| compound | symmetry | case | theory | result |
|---|---|---|---|---|
| intermetallic MgRuNiAl (110) surface | F-43m, no. 216 | 4.2 Å thick layer | HSE12 | calculated band gap 0.00 eV |
| intermetallic Hf3Au5 (110) surface | P4/mmm, no. 123 | 9.9 Å thick layer | DFT (r2SCAN) | density of states within about 0.2 eV of the Fermi level 0.429 states/eV per atom |
| Cr3CN | Cmcm | (110) surface, 5.3 Å film | HISS | work function 3.80 eV |
| ordered Ta0.5Nb0.5P | Pm, no. 6 | - | DFT (r2SCAN) | density of states within about 0.4 eV of the Fermi level 0.463 states/eV per atom; energy of mixing from TaP and NbP in the Cmcm structure 0.094 meV/atom |
| Fe2Ge | - | (110) film, about 11 Å thick | BEEF-vdW | work function 4.75 eV |
| CsCl-type TiCo | - | Lu-on-Ti substitution (Lu_Ti), 1 out of 16 | PBEsol+DMFT | largest lasting moment of a d shell in the paramagnet 0.516 μB; largest instantaneous moment of a d shell 1.624 μB |
| Ti3FeIr2 | P4/mmm | Mg substituting for Ti (13-fold site), 8.33% Mg | DFT (r2SCAN) | lattice constant a 2.951 Å; lattice constant c 9.744 Å; mean distance from the doped site to its 13 nearest neighbours 2.761 Å; change in volume per atom -0.240 % |
| ScHf2Zr4Ti | P4/mmm | - | hybrid DFT (HSE06) | density of states within about 0.4 eV of the Fermi level 1.128 states/eV per atom |